We ran DFT (r2SCAN) on the (001) facet of platinum (Pt) (9.9 Å film) and found that its near-Fermi-level density of states (DOS, window half-width ≈ 0.2 eV) is 1.648 states/eV per atom.

We ran revPBE on the (110) facet of cubic nickel disilicide (NiSi₂) (space group #225) (11.4 Å film) and found that its near-Fermi-level density of states (DOS, window half-width ≈ 0.2 eV) is 0.251 states/eV per atom.

We ran optB86b-vdW on the (001) surface of rock-salt LuBi (space group Fm-3m) (12.3 Å film) and found that its near-Fermi-level density of states (DOS, window half-width ≈ 0.2 eV) is 0.155 states/eV per atom.

When the (100) facet of tetragonal Fe₆AlAsN₂ (space group #121) (10.4 Å film) is calculated with DFT (PBE), the near-Fermi-level density of states (DOS, window half-width ≈ 0.2 eV) is 0.869 states/eV per atom, the near-E_F spin polarization is -21.14 % and the max. atomic spin moment m_s is 1.825 μB.

When the (112̄0) facet of hcp rhenium (space group #194) (11.0 Å film) is calculated with DFT (PBEsol), the near-Fermi-level density of states (DOS, window half-width ≈ 0.2 eV) is 0.830 states/eV per atom.

When the (112̄0) facet of hexagonal RhCo (space group #187) (4.0 Å film) is calculated with DFT (PBE), the near-Fermi-level density of states (DOS, window half-width ≈ 0.2 eV) is 1.354 states/eV per atom, the near-E_F spin polarization is -21.58 % and the max. atomic spin moment m_s is 2.039 μB.

When a sheet of 1T-TaS2 (space group P-3m1) (1 layer) is calculated with rev-vdW-DF2, the near-Fermi-level density of states (DOS, window half-width ≈ 0.2 eV) is 0.520 states/eV per atom.

When monoclinic Cr₂AlAs (space group #4) is calculated with DFT (PBE) (remark: doubtful), the near-Fermi-level density of states (DOS, window half-width ≈ 0.2 eV) is 0.777 states/eV per atom, the near-E_F spin polarization is 12.26 % and the max. atomic spin moment m_s is 1.797 μB.

When the (0001) facet of hexagonal WPb₂ (space group #180) (12.6 Å film) is calculated with DFT (PBEsol), the near-Fermi-level density of states (DOS, window half-width ≈ 0.2 eV) is 0.770 states/eV per atom.

We ran DFT (LDA) on the (110) facet of D03 Fe₃Ga (4.0 Å film) and found that its near-Fermi-level density of states (DOS, window half-width ≈ 0.2 eV) is 1.019 states/eV per atom, its near-E_F spin polarization is -50.11 % and its max. atomic spin moment m_s is 2.797 μB.

We ran DFT (PBE) on the (110) facet of orthorhombic VNbN₂ (space group #36) (3.9 Å film) and found that its near-Fermi-level density of states (DOS, window half-width ≈ 0.2 eV) is 0.871 states/eV per atom.

When the (101̄0) facet of hexagonal FeBC (space group #186) (4.7 Å film) is calculated with DFT (PBE) (remark: doubtful: the cells may differ in a second way, such as a distortion that only some of them made, so their differences needn't come from the stated change), the near-Fermi-level density of states (DOS, window half-width ≈ 0.2 eV) is 0.506 states/eV per atom, the near-E_F spin polarization is -32.64 % and the max. atomic spin moment m_s is 2.513 μB.

When the (010) facet of orthorhombic Ca₂AgGe (space group #38) (7.7 Å film) is calculated with DFT (PBE), the near-Fermi-level density of states (DOS, window half-width ≈ 0.2 eV) is 0.603 states/eV per atom.

When the (110) facet of orthorhombic IrNiSi₂ (space group #25) (8.9 Å film) is calculated with DFT (PBEsol), the near-Fermi-level density of states (DOS, window half-width ≈ 0.2 eV) is 0.321 states/eV per atom.

When orthorhombic WSnO₄ (space group #65) is calculated with DFT (PBEsol), the near-Fermi-level density of states (DOS, window half-width ≈ 0.2 eV) is 0.423 states/eV per atom.

We ran DFT (PBE) on the (111) facet of copper (Cu) (22.6 Å film) and found that its near-Fermi-level density of states (DOS, window half-width ≈ 0.2 eV) is 0.313 states/eV per atom.